Simulation summary

rev-vdW-DF2 run on TiO2(101) (anatase, clean surface), ordered monolayer of the carboxylic acid C7H5F9O2 (R-COOH → RCOO* + H*, R = 1H,1H,2H,2H-perfluorohexyl, H* on a surface anion), areal density 2.58 nm⁻², 1-molecule supercell (remark: not checked against measurements) finished: energy change per molecule on reaction of the gas with the uncoated surface (negative if energy is released) = -1.76 eV, reaction energy per unit area relative to the uncoated surface and gas-phase molecules (negative = favorable) = -4.5 eV/nm²
HSE06 on r2SCAN+rVV10 geometries run on 5-layer stack of H-MoTe2 in AbA BcB CaC AbA CaC stacking, site order: bottom to top, uppercase = anion (remark: not checked against measurements) finished: conduction band edge Ec at 0.60 of the Γ–K distance from the zone center, relative to the vacuum level on the upper side = -3.826 eV, fraction of the CBM state localized on layer 1 from the bottom = 27 %, fraction of the CBM state localized on layer 2 from the bottom = 40 %, fraction of the CBM state localized on layer 3 from the bottom = 23 %, fraction of the CBM state localized on layer 4 from the bottom = 8 %, fraction of the CBM state localized on layer 5 from the bottom = 2 %
harmonic transition-state theory on rev-vdW-DF2 run on reaction Ni(cyclo[C(CHCH3)CHCHCHCH])(EtCp)* → Ni(EtCp)* + cyclo[C(CHCH3)CHCHCHCH]* on Ni-terminated δ-Ni2Si(100) (axes b < a < c) (remark: this method missed its lab check on barriers; an adsorbate's ring lies on the surface, and has nearly left its metal; the saddle has no imaginary mode on a rigid slab; the barrier may be too low, as DFT didn't follow the whole path) finished: log10 k_fwd (s⁻¹) at 200 °C = 7.1, log10 k_fwd (s⁻¹) at 300 °C = 8.1, log10 k_fwd (s⁻¹) at 400 °C = 8.8
PBEsol ΔSCF on r2SCAN geometries run on 4H-silicon carbide, N substituting for C paired with a Si antisite on the C site, 4H polytype, charge +1, on the C site with 4 Si at 1.89 Å and the C site with 4 Si at 1.88 to 1.90 Å, atom: C with 4 Si at 1.88 to 1.91 Å, 3.0 Å from the defect (remark: such values missed their lab check) finished: ΔEB(C 1s) relative to the same site in the perfect lattice = 0.55 eV, C 1s BE shift referenced to the mean over C sites in the pristine host = 0.58 eV
LC-ωPBE-D3(BJ)/SMD//B3LYP-D4 run on aqueous cleavage of the Si-N bond of Si(NHSiH3)F2-NHSiH3 (a cluster model of silicon nitride) by the HO2⁻ anion with its O-O bond intact, extra explicit waters: 3, etchant: 1 M, mechanism: associative (remark: this method missed its lab check) finished: Gibbs free energy of the reactant complex relative to the separated reactants at 25 °C = 19.9 kJ/mol, Gibbs energy of activation Δ‡G for TS1 measured from the isolated reactants (formation of the Si-O bond, 25 °C) = 31.3 kJ/mol, Gibbs free energy of the first intermediate (adduct) relative to the separated reactants at 25 °C = -24.8 kJ/mol, ΔG(separated reactants → adduct Int2) at 25 °C = 5.2 kJ/mol, free energy of the third transition state (Si-N bond breaking) with respect to the isolated reactants at 25 °C = 26.2 kJ/mol, free energy of the product complex with respect to the isolated reactants at 25 °C = -48.5 kJ/mol
G0W0@ωB97X-D3(BJ)//ωB97X-D3(BJ) run on gaseous Si(NSi2H6), name: (disilylamido)silicon (remark: not checked against measurements) finished: electron binding energy of occupied level 1, numbered downward from the highest with degenerate levels taken together = 7.0 eV, electron binding energy of occupied level 2, numbered downward from the highest with degenerate levels taken together = 10.4 eV, electron binding energy of occupied level 3, numbered downward from the highest with degenerate levels taken together = 10.8 eV, electron binding energy of occupied level 4, numbered downward from the highest with degenerate levels taken together = 11.1 eV, electron binding energy of occupied level 5, numbered downward from the highest with degenerate levels taken together = 12.4 eV, electron binding energy of occupied level 6, numbered downward from the highest with degenerate levels taken together = 12.9 eV
r2SCAN run on cobalt aluminide [Pm-3m], isotropic in-plane tensile strain, (110) orientation, out-of-plane lattice spacing optimized (remark: run without spin, though a magnetic state lies lower at the highest stress) finished: elastic strain energy per atom under a biaxial strain of 0.8% = 1.8 meV atom⁻¹, elastic strain energy per atom under a biaxial strain of 2% = 11.5 meV atom⁻¹, elastic strain energy per atom under a biaxial strain of 4% = 43.4 meV atom⁻¹, elastic strain energy per atom under a biaxial strain of 6% = 91.7 meV atom⁻¹, elastic strain energy per atom under a biaxial strain of 8% = 152.3 meV atom⁻¹, elastic strain energy per atom under a biaxial strain of 10% = 222.1 meV atom⁻¹
PBEsol on r2SCAN geometries run on isolated Ir atom dissolved in bond-switching-generated amorphous SiO2 of standard density, mean of per-cell minimum-energy sites (remark: not checked against measurements; the glass is a bond-switching model) finished: (2+/+) thermodynamic transition level above the valence band edge = 0.80 eV, (+/0) thermodynamic transition level above the valence band edge = 2.14 eV, (0/−) thermodynamic transition level above the valence band edge = 3.47 eV
RPBE//rev-vdW-DF2 run on the reaction SiH4* → SiH3* + H* on Ir(211) precovered with 1.6 acac per nm², 1.82 nm² cell, acac: acetylacetonate (remark: the layer rearranges into a lower form than its reference; it may split as it lands; the layer has a lower arrangement that the search missed; counts from the reactant's rearranged layer; the search may have missed a lower arrangement of the layer; the saddle is mainly another motion than the bond's breaking; further bonds break past the saddle; the reactant is unbound in this method, so this means little) finished: activation energy (Ea) relative to the adsorbed reactant state = 1.09 eV
HSE06 ΔSCF on r2SCAN+rVV10 geometries run on hydroxylated bixbyite Y2O3(111) surface with 3.1 bridging OH groups per nm², O atom (in C5H7O2; bonded to C, and to Y of the surface; accepting an H bond from O) of reacted acetylacetone (enol) (split into C5H7O2 (on Y) and H (on O)), surface concentration Γ = 0.52 nm⁻² (remark: its lab check passed, but had no case like this; other products may be lower) finished: O 1s BE (vs. E_vac of the adsorbate-free surface, one-point calibration to experiment) = 535.67 eV, EB(O 1s) − EB(substrate O 1s) = 2.87 eV
HSE06 on r2SCAN+rVV10 geometries run on perovskite CaTiO3 with 4 K for Ca and 4 Ta for Ti in 8 formula units, one quasi-random cell, stress-free (remark: not checked against measurements; the perovskite cell's tilts and polarity may come from its cation order) finished: ΔEf w.r.t. 0.5 CaTiO3 + 0.5 KTaO3 (both perovskite) = 164.5 meV per formula unit
HSE06 run on magnesia, Hg substituting for Mg, overall spin moment 2 μB when the defect charge is +2, 1 μB when it is +1 finished: (2+/+) thermodynamic transition level above the valence band edge = 0.50 eV, (2+/+) thermodynamic transition level below the conduction band edge = 6.04 eV